Calculated properties

compound  symmetry  case  method  remark  result
SrCo3  R-3m  -  DFT-LDA  -  electronic density of states near the Fermi level (within about 0.2 eV) 1.194 states/eV per atom; mean Fermi velocity ⟨v_F⟩ 2.622 10⁵ m/s; spin polarization near the Fermi level -42.75 %; highest spin magnetic moment among all atomic sites 1.389 μ_B
Rh2Zn3Pt3  C222  -  OFR2  -  electronic density of states near the Fermi level (within about 0.2 eV) 0.849 states/eV per atom
Ti2Sb  P63/mmc  -  WC  -  electronic density of states near the Fermi level (within about 0.2 eV) 1.282 states/eV per atom
La2Rh2PdSn3  Amm2  -  MVS  -  electronic density of states near the Fermi level (within about 0.2 eV) 0.592 states/eV per atom
Cr3Pd  Pm-3n  -  SCAN+rVV10  doubtful  electronic density of states near the Fermi level (within about 0.2 eV) 1.384 states/eV per atom
Ta5W2  R-3m  -  r2SCAN+SOC  -  electronic density of states near the Fermi level (within about 0.2 eV) 0.928 states/eV per atom
ZrNiSi3  Cmmm  -  r2SCAN+rVV10  -  electronic density of states near the Fermi level (within about 0.2 eV) 0.199 states/eV per atom
TaC  P6_3/mmc  -  rev-vdW-DF2  -  electronic density of states near the Fermi level (within about 0.2 eV) 0.409 states/eV per atom; mean Fermi velocity ⟨v_F⟩ 6.509 10⁵ m/s
La4CoAg2  C2/m  -  vdW-DF3-opt2  -  electronic density of states near the Fermi level (within about 0.2 eV) 0.904 states/eV per atom
Sc2GaSb  Cmcm  -  SOGGA  -  electronic density of states near the Fermi level (within about 0.2 eV) 0.510 states/eV per atom
FeCo5Ga4  P4/mmm  -0.8% biaxial strain in the (100) plane  r²SCAN  -  electronic density of states near the Fermi level (within about 0.2 eV) 0.351 states/eV per atom; spin polarization near the Fermi level 43.06 %; highest spin magnetic moment among all atomic sites 2.978 μ_B
Ga2STe2  R-3m  on the lattice of Sb2STe2  vdW-DF2  -  electronic density of states near the Fermi level (within about 0.2 eV) 0.849 states/eV per atom